compound  system  functional  remark  result
bare p(2x2) Si(100) slab with buckled Si–Si dimers  band of the Si-N stretch of N bonded to two C and Si (mixed with the symmetric N-C stretch of CH3 bonded to N; one mode per cell) at the reacting site after the step SiMe3(NMe2) → SiMe3* + NMe2*, slab model with a cell area of 1.2 nm²  PBEsol  the product may have lower forms  harmonic wavenumber 655 cm^-1
amorphous SiO2 with 4.1 OH per nm²  gain peak (mostly the antisymmetric C-H stretch of CH2 bonded to two C) in the infrared difference spectrum (after less before, reacting groups only, field normal to the surface, 20 cm-1 line width) of the step O-H* + SiMe3(NC4H8) → O-SiMe2(NC4H8)* + CH4, 1.5 nm² cell  r2SCAN+rVV10  such values missed their lab check in r2SCAN+rVV10; one small patch, and a learned potential made the glass; the product may have lower forms  harmonic wavenumber 3104 cm^-1
OH-covered monoclinic HfO2(-111) (2.3 terminal OH nm⁻², 2.3 bridging OH nm⁻²)  band of the bend of OH bonded to two Hf (the highest in wavenumber of 6 such; one mode per cell) at the reacting site after the step O-H* + TaCl5 → O-TaCl4* + HCl, slab model with a cell area of 1.3 nm²  PBEsol  such values missed their lab check in r2SCAN+rVV10; the product may have lower forms  harmonic wavenumber 1144 cm^-1
bare Ru(0001)  band of the rock of CH2 bonded to C and Zn (one mode per cell) at the reacting site after the step ZnEt2 → ZnEt* + Et*, 1.0 nm² cell  r2SCAN+rVV10  such values missed their lab check in r2SCAN+rVV10; the product may have lower forms  harmonic wavenumber 599 cm^-1; harmonic vibrational frequency upon H-to-D isotopic substitution 452 cm^-1